DFT results

## monoclinic KLuF₄ in No. 11
DD-r2SCANH with spin-orbit coupling results
calculated band gap: 12.51 eV